Computed values

tetragonal ordered AuHg0.75Zn0.25 (space group P4/mmm); r2SCAN; square root of the Fermi-surface average of v_F² 12.46 10⁵ m/s; ωp,a 7.53 eV; intraband plasma frequency for b-axis polarisation 7.53 eV; Drude plasma frequency for E ∥ c 7.88 eV
orthorhombic calcium lanthanum silver antimonide (CaLaAgSb2) (space group Cmc2_1); r2SCAN; G-modulus 23 GPa; modulus of elasticity 58 GPa
MgZn5As4 (space group I41cd); r2SCAN+rVV10; volume per atom 21 Å^3/atom
LaScSb2 (space group R-3m); r2SCAN; net magnetization 0.0 μ_B/atom
Hf2CN (space group Fd-3m), (100) surface; r2SCAN; work function Φ 2.7 eV
rhombohedral silver mercury vanadium oxide (Ag3HgVO4) (space group R3m); TASK; calculated difference between the minimum direct gap and the fundamental gap with the TASK functional 0.09 eV
tetragonal ordered Ga0.2Al0.8As (space group I-4); r2SCAN; incompressibility 75 GPa
orthorhombic Hg2CdSe2S (space group Cmc2_1); r2SCAN+rVV10 with the gap of HSE06, with independent particles; extinction coefficient k of the film at 365 nm 0.94; index of refraction of the film at 365 nm 2.94